- copper(111) in contact with thortveitite-type yttrium disilicate (110): r2SCAN+rVV10 (remark: this method failed a lab check: a work of adhesion's change between two substrates) work of separation 0.870 J/m², work of adhesion (at most twice the metal's surface energy) 0.866 J/m², contact angle 122 degrees
- cubic aluminum arsenide (110)/monoclinic Cu$_{2}$SiSe$_{3}$(010) interface: r2SCAN+rVV10 work of separation 1.57 J/m², shortest distance across 2.33 Å, interface dipole -0.376 eV
- Heusler Co$_{2}$MnGe(111)/trigonal BaMg$_{2}$As$_{2}$(0001) interface: r2SCAN+rVV10 (remark: this method failed a lab check: work of separation) work of separation 2.27 J/m²
- fcc silver(110)/orthorhombic Ba$_{3}$P$_{4}$(010) interface: r2SCAN+rVV10 (remark: this method failed a lab check: work of separation) work of separation 0.975 J/m²
- rhombohedral calcium carbonate (10$\bar{1}$1)/α-CdP$_{2}$(110) interface, coincidence cell 2: r2SCAN+rVV10 work of separation 0.728 J/m², shortest distance across 2.38 Å, interface dipole -1.04 eV
- Fm-3m Ag(100) on Fm-3m LaN(100): r2SCAN+rVV10 (remark: this method failed a lab check: work of separation) work of separation 1.07 J/m²
- rhombohedral Ba$_{3}$As$_{2}$O$_{8}$(01$\bar{1}$2)/cubic zinc selenide (110) interface: r2SCAN+rVV10 work of separation 0.838 J/m², shortest distance across 2.03 Å, interface dipole -2.13 eV
- gold(001) in contact with rock salt-type potassium bromide (110): r2SCAN+rVV10 (remark: this method failed a lab check: a work of adhesion's change between two substrates) work of separation 0.470 J/m², work of adhesion (at most twice the metal's surface energy) 0.473 J/m², contact angle 131 degrees
- hexagonal scandium oxysulfide (0001)/trigonal lanthanum oxide (0001) interface: r2SCAN+rVV10 work of separation 0.719 J/m², shortest distance across 2.10 Å, interface dipole 0.955 eV
- hexagonal hafnium(0001)/tetragonal Mo$_{3}$B$_{2}$(110) interface: r2SCAN+rVV10 work of separation 6.13 J/m², shortest distance across 2.46 Å, contact potential -0.492 eV
- anti-Ruddlesden–Popper Ca$_{4}$Bi$_{2}$O(001)/cubic strontium telluride (100) interface: r2SCAN+rVV10 work of separation 0.950 J/m², shortest distance across 3.13 Å, interface dipole 0.302 eV
- cubic zirconia(111)/hexagonal potassium phosphide (0001) interface: r2SCAN+rVV10 work of separation 0.365 J/m², shortest distance across 2.74 Å, interface dipole 1.11 eV
- P63/mmc WS2(0001) on P63/mmc MoS2(0001): r2SCAN+rVV10 work of separation 0.368 J/m², shortest distance across 3.56 Å, interface dipole -0.0374 eV
- P4/mmm Ba2Nb5O9(001) on I-42d CuPN2(101): r2SCAN+rVV10 (remark: this method failed a lab check: work of separation) work of separation 2.13 J/m²
- tetragonal tin(100)/hexagonal praseodymium(0001) interface: r2SCAN+rVV10 work of separation 2.17 J/m², shortest distance across 3.06 Å, contact potential 0.753 eV
- orthorhombic nickel monosilicide (011)/orthorhombic Ba$_{3}$P$_{4}$(010) interface: r2SCAN+rVV10 (remark: this method failed a lab check: work of separation) work of separation 1.30 J/m²
- Im-3m Li(110) on P4/mmm NbIr(101), fit 2: r2SCAN+rVV10 work of separation 2.15 J/m², shortest distance across 2.60 Å, contact potential -1.03 eV
- hexagonal lanthanum(0001)/trigonal Sb$_{2}$Te(0001) interface: r2SCAN+rVV10 work of separation 1.89 J/m², shortest distance across 3.00 Å, contact potential -0.974 eV
- Fm-3m Al(100) on I-42m NiSi3P4(100): r2SCAN+rVV10 (remark: this method failed a lab check: work of separation) work of separation 1.64 J/m²
- aragonite-type lanthanum borate (101)/Ruddlesden-Popper Ba$_{2}$ZrS$_{4}$(001) interface: r2SCAN+rVV10 work of separation 1.13 J/m², shortest distance across 2.72 Å, interface dipole -0.131 eV
- orthorhombic La$_{4}$O$_{4}$Se$_{3}$(010)/cubic germanium telluride (100) interface, coincidence cell 2: r2SCAN+rVV10 work of separation 0.874 J/m², shortest distance across 2.52 Å, interface dipole -1.49 eV
- orthorhombic barium hydride (001)/cubic barium stannate (100) interface: r2SCAN+rVV10 work of separation 1.71 J/m², shortest distance across 1.78 Å, interface dipole -0.780 eV
- tetragonal barium orthostannate (001)/rhombohedral CaPdF$_{6}$(11$\bar{2}$0) interface: r2SCAN+rVV10 work of separation 0.737 J/m², shortest distance across 2.54 Å, interface dipole -3.17 eV
- cubic magnesium sulfide (100)/monoclinic strontium metasilicate (11$\bar{1}$) interface: r2SCAN+rVV10 work of separation 0.709 J/m², shortest distance across 1.95 Å, interface dipole 0.408 eV